Computed values

Calculations on an O atom (bonded to 3 In and 1 Zn; 2.94 Å from the defect) at an O vacancy (charge 0; the missing O was bonded to 1 In, 1 Ga and 2 Zn; nearest metals In at 1.7 Å, Ga at 1.7 Å, Zn at 2.4 Å, Zn at 2.8 Å and In at 3.6 Å) in amorphous InGaZnO4 with DFT-r2SCAN (remark: not checked against measurements; a learned potential made the glass; with the core hole its sign may differ) yield an O 1s binding energy shift without final-state effects, relative to the O average in the defect-free film of -0.42 eV and a change in the atom's initial-state O 1s binding energy on introducing the defect of -0.02 eV.